| crystal | space group | system | functional | remark | result |
|---|---|---|---|---|---|
| ordered MgGe0.5Si0.5O3 | R3 | under biaxial strain of -0.5% in the (0001) plane | PBEsol | - | a-axis length 4.848 Å; c 13.71 Å; ρ_calc 4.380 g/cm³; mean nearest-neighbor separation 1.854 Å; shortest Si nearest-neighbour distance 1.780 Å; d_max from Si to its first coordination shell 1.846 Å |
| spinel MgIn2O4 | Fd-3m | at 1.5 GPa | PBEsol | - | computed energy band gap 1.95 eV |
| Al6WTi | P4/mmm | under biaxial strain of -1.6% in the (001) plane | EAM (force field) | doubtful: it relaxed to a cell whose proportions differ from the given one's by over 8% | cell volume per atom 16.7 Å3/atom |
| ordered Ga0.5Al0.5P | P3m1 | external pressure of 2 GPa | PET-OMAD-S (machine-learned potential) | - | cell volume per atom 19.8 Å3/atom |